{"formula": "gas-phase ion-pair formation e⁻ + SeMe(OtBu) → SeMe⁻ + OtBu⁺ (rearranged) + e⁻", "xc": "CCSD(T)//ωB97X-D3(BJ)", "remark": "not checked against measurements", "minimum energy thermochemically required for the reaction at 0 K [eV]": 6.59}